KNbSe2 (Cm)
functional: r2SCAN+rVV10
density: 5.10 g/cm³
formation energy with respect to competing phases: 33 meV atom⁻¹
cohesive energy per atom: 4.45 eV per atom

Ti2Co3RhIn2 (P4/nmm)
functional: PBEsol
density: 9.03 g/cm³
formation energy with respect to competing phases: 9 meV atom⁻¹
DOS at the Fermi level: 0.39 per eV per atom

Cu4TaO4 (P2)
functional: r²SCAN
density: 7.16 g/cm³
formation energy with respect to competing phases: 52 meV atom⁻¹
cohesive energy per atom: 5.28 eV per atom
DOS at the Fermi level: 0.03 per eV per atom

Al(SCN)3 (P-31m)
functional: r2SCAN+rVV10
density: 2.13 g/cm³
formation energy with respect to competing phases: 293 meV atom⁻¹
cohesive energy per atom: 5.09 eV per atom

In2Te3 (R3m)
functional: r2SCAN+rVV10
density: 5.90 g/cm³
cohesive energy per atom: 2.95 eV per atom
observed: In2Te3 (F-43m): cohesive energy 2.72 eV per atom (heats of formation); In2Te3 (cubic, F-43m): density 5.75 g/cm³ (298 K)

rutile-type PdF2
functional: r²SCAN
density: 5.69 g/cm³
formation energy with respect to competing phases: -92 meV atom⁻¹
cohesive energy per atom: 3.36 eV per atom
observed: density 5.76 g/cm³ (tetragonal, 298 K); PdF2 (phase not stated): cohesive energy 3.46 eV per atom (heats of formation)

Mg3VO4 (P2/c)
functional: r2SCAN+U
density: 4.11 g/cm³
formation energy with respect to competing phases: 4 meV atom⁻¹

TiFe3Ga2 (P-3m1)
functional: r²SCAN
density: 7.47 g/cm³
formation energy with respect to competing phases: 113 meV atom⁻¹
cohesive energy per atom: 4.21 eV per atom
DOS at the Fermi level: 0.80 per eV per atom